DFT results

| formula | case | method | mean Bader charge of Al [e] | mean Bader charge of La [e] | mean Bader charge of N [e] |
|---|---|---|---|---|---|
| wurtzite AlN with 8.33% La on the cation sublattice, the La atoms filling neighboring basal planes in turn | stress-free, Al44La4N48 cell | r2SCAN+rVV10 | 2.49 | 1.74 | -2.43 |